Calculated properties

Within at 1550 nm, r²SCAN carried to HSE06's gap by Miller's rule, rhombohedral LiNbO2 (space group R3m) (wavelength: 1550) is found to have a largest effective nonlinear optical coefficient d_eff under phase matching at 1550 nm of 46.32 pm/V, a phase-matched second-harmonic figure of merit d_eff²/n³ at a fundamental wavelength of 1550 nm of 72.48 pm²/V², a powder d_eff (λ = 1550 nm) of 38.84 pm/V and a largest second-harmonic d coefficient for all-parallel polarisations at a fundamental wavelength of 1550 nm of 56.27 pm/V.
Within r²SCAN+rVV10, orthorhombic CsCu2VTe4 (space group Ama2) is found to have a crystal density of 5.55 g cm⁻³ and a cohesive energy per atom of 3.53 eV/atom.
the (21-31) rhombohedral Zn3BeB6O13 surface (space group R3m) was studied in DFT-PBEsol (remark: may be polar), where its surface energy equals 1.89 J m⁻².
rhombohedral YAlF6 (space group R-3) was studied in DFT-r2SCAN, where its pressure coefficient of the highest zone-center phonon frequency equals -21.75 cm⁻¹ per GPa, its Grüneisen parameter γ of the highest Γ-point mode equals -0.27, its ∂ω/∂P (highest-energy Raman-active phonon) equals -21.75 cm⁻¹ per GPa, its lowest Grüneisen coefficient of Brillouin-zone-centre vibrations with frequencies exceeding 50 cm⁻¹ equals -0.74, its hydrostatic bulk modulus equals 8 GPa and its highest Γ-point phonon frequency without LO–TO splitting equals 641 cm^-1.
tetragonal KAu8Ga14 (space group I4mm) was studied in r²SCAN+rVV10, where its transport spin polarization (negative if minority spins dominate) equals 0.00 %, its rms Fermi velocity equals 8.08 10⁵ m/s, its minimum plasma energy ħω_p over all directions equals 2.41 eV, its ρλ figure of merit equals 15.8 10⁻¹⁶ Ω m², its (ρλ)_min (best transport axis) equals 11.6 10⁻¹⁶ Ω m² and its ρ × λ (worst-case axis) equals 59.3 10⁻¹⁶ Ω m².
Within r²SCAN+rVV10, the (13-2) monoclinic Ta2W3Ge2Si8 surface (space group C2) is found to have a surface energy of 1.94 J m⁻².
rhombohedral InGaVO4 (space group R3m) was studied in DFT-r2SCAN, where its optical transmission window width above the lowest-energy plasmon equals 0.61 eV, its hyperbolic bandwidth equals 0.00 eV, its metric chroma (C*) equals 47, its L* colour parameter equals 59, its CIELAB a* equals -2 and its b* (yellowness/blueness) equals 47.
monoclinic AlMoO4 (space group C2/m) was studied in r²SCAN with independent particles and G0W0's gap, where its polarization anisotropy of the absorption onset equals 1.12 eV, its independent-particle electronic dielectric constant equals 5.91, its photovoltaic efficiency limit for an absorber thickness of 500 nm equals 9.7 % and its α at λ = 589 nm equals 0.00 per μm.